Simulation summary

## Ti4CO in P2/m
DFT-r2SCAN results
mean atomic volume: 13 Å³/atom

## Au₄TeSe in P4mm
optB88-vdW results
mean atomic volume: 26 Å³/atom

## Ca3SeC3 in P-6m2
rev-vdW-DF2 results
compression modulus: 62 GPa

## RbCaIrH₆ in F4̄3m
DSH results
theoretical E_gap: 6.0 eV